DFT results

CH3CHCH/Ru(0001) was studied in rev-vdW-DF2, where its closest C(ads)–Ru(surf) contact equals 2.05 angstrom, its closest H(ads)–Ru(surf) contact equals 1.87 angstrom, its max. C-H bond length (adsorbate) equals 1.20 angstrom and its longest C-C bond length in the adsorbate equals 1.51 angstrom.

Within r²SCAN, a Ga atom (bonded to 4 O; 3.72 Å from the defect) at an O vacancy holding two H (charge 0; as two H on metals; the missing O was bonded to 2 In, 1 Ga and 1 Zn; nearest metals Ga at 1.8 Å, In at 2.2 Å, In at 2.3 Å, Zn at 2.3 Å and In at 3.6 Å) in amorphous InGaZnO4 quenched at 270 K/ps (remark: such values missed their lab check; a learned potential made the glass) is found to have a ⁷¹Ga NMR quadrupolar coupling parameter C_Q of 11.7 MHz and a η (EFG) of 0.79.

Within optB88-vdW//rev-vdW-DF2, the reaction Ru(tmm)(CO)3(g) + SiH4(g) → RuSi(s) + 2 C2H4(g) + 3 CO(g) + H2(g) (tmm: trimethylenemethane) (remark: this method missed its lab check, putting depositions too far uphill) is found to have a ΔE_elec of reaction of 1.44 eV, a ΔG_rxn (200 °C, each gas at 1 bar) of -1.46 eV, a ΔG_rxn (300 °C, each gas at 1 bar) of -2.04 eV and a ΔG_rxn (400 °C, each gas at 1 bar) of -2.61 eV.

Within r²SCAN+rVV10, a gain peak (mostly the Si-H stretch of SiH bonded to three Si) in the infrared difference spectrum (after less before, reacting groups only, field normal to the surface, 20 cm-1 line width) of the step Si-H* + MoCl5 → Si-MoCl4* + HCl on Si(100)-(2×1), with one H on each dimer atom (1.2 nm² cell) (remark: the product may have lower forms) is found to have a harmonic normal-mode frequency of 2185 1/cm.